Calculated properties

Within DD-PBE0, Bi2Ge3O9 in P63/m is found to have a theoretical widest gap in the density of states around E_F of 5.348 eV and a theoretical energy of the lowest unoccupied state relative to the highest occupied state of 5.348 eV.
Within TASK, Ni2GeO4 in Fd-3m is found to have a highest spin magnetic moment among all atomic sites of 1.719 μ_B. In the lab, Ni2GeO4 (Fd-3m) shows an ordered moment of 2.2 μB (cubic, for Ni, 4.2 K).
W at the Zr position (W_Zr) in InMn₄Zr in F4̄3m, cubic (1 out of 4) was studied in r2SCAN meta-GGA (remark: doubtful), where its density of electronic states g(E) within roughly 0.4 eV on either side of the Fermi level equals 0.974 states/eV per atom, its spin polarization near E_F equals -23.06 %, its net spin magnetization integrated over the cell equals 36 μ_B and its highest spin magnetic moment among all atomic sites equals 3.275 μ_B.
RuNbP in Pnma, orthorhombic was studied in HSEsol, where its theoretical energy band gap equals 0.00 eV.